formula	system	functional	remark	result
ionizing electron–GeCl₃(NH₂) collision in the gas phase that yields the GeCl₃ cation, a neutral NH₂ fragment and 2 free electrons	-	PBE0-D3(BJ)//ωB97X-D3(BJ)	not checked against measurements	0 K thermochemical limit for the reaction 11.94 eV
OH adsorbed on fluorinated monoclinic HfO2(-111), with 18.3 F per nm²	coverage 0.76 per nm², intact	r2SCAN+rVV10	the surface is metastable, as it has a lower form; a bond of the surface opens	Q_Bader(adsorbate), net -0.64 e; change in vacuum level on adsorption -0.28 eV; absolute value of the Hirshfeld magnetic moment on the adsorbate 0.01 Bohr magnetons
gas-phase reaction HCl + Si(OH)(OSiH3)3 → H2O + SiCl(OSiH3)3	second reactant: a molecular model of a lone silanol; surface modeled: silica	ωB97X-D3(BJ)	-	distance between the newly bonded H and O atoms in the first product 0.96 Å; Mayer bond order of the first product's new hydrogen–oxygen bond 1.00; new Si–Cl bond length in the second product 2.06 Å; BO_Mayer(Si–Cl) of the new bond in product 2 1.12; Hirshfeld charge of the reaction-site Si atom in the second product 0.57 e
gaseous SiMe2(NHtBu)⁺	singlet, cation of: (tert-butylamido)dimethylsilicon	ωB97X-D3(BJ)	-	distance between the central Si atom and a coordinating C atom 1.829 Å; internuclear separation R(Si–N) 1.646 Å; C-Si-C bond angle 119 deg; smallest C–Si–N bond angle 116 deg; maximum bond angle θ(C-Si-N) 125 deg
neutral Zr atom interacting with a neutral Au atom in vacuum	energies in the center-of-mass system, collision at zero impact parameter, lowest state found	scalar-relativistic r2SCAN	not checked against measurements; r2SCAN's free Zr atom has a configuration that isn't the lowest in CCSD(T)	apsis of the collision at 1 eV 1.934 Å; apsis of the collision at 3 eV 1.852 Å; apsis of the collision at 10 eV 1.679 Å; apsis of the collision at 30 eV 1.462 Å; apsis of the collision at 100 eV 1.199 Å
amorphous SiO₂ with 4.1 OH/nm²	reaction [C5H13O2Si]* + Ru(chd)(CO)3 → [C5H13O2Si]Ru(chd)(CO)2* + CO (Ru(chd)(CO)3 = tricarbonyl(1,3-cyclohexadiene)ruthenium) at a full inhibitor layer of trimethoxy(propyl)silane (bound by Si(nPr)(OMe)3 + H* → SiC5H13O2* + CH4O; 2.8 per nm²), less one molecule per cell,, 10 Pa gas pressure, 1.45 nm² cell	transition-state theory on optB88-vdW//r2SCAN+rVV10	not checked against measurements; an unconfirmed saddle; one patch of a glass that a learned potential made; the separated products may be too high; the slab has a lower form; with estimated vibrations	log10 of the site-normalised net rate (s⁻¹) at 150 °C, parallel reactions not considered -13.0; log10 of the site-normalised net rate (s⁻¹) at 250 °C, parallel reactions not considered -10.9; log10 of the site-normalised net rate (s⁻¹) at 350 °C, parallel reactions not considered -9.4
InGaZnO₄ in the amorphous phase	O atom (bonded to 1 In, 1 Ga and 1 Zn at 1.84 to 2.13 Å) (the lower in coupling of 2 such), pristine, quenched model 5	LAK on r2SCAN geometries	such values missed their lab check; a learned potential made the glass	C_Q(¹⁷O) 3.35 MHz
gas-phase dissociative electron attachment e⁻ + BH(NMe3) → B(NMe3) + H⁻	-	r2SCAN-D4//ωB97X-D3(BJ)	not checked against measurements; a ground state's spin is unsure	0 K thermochemical limit for the reaction 2.77 eV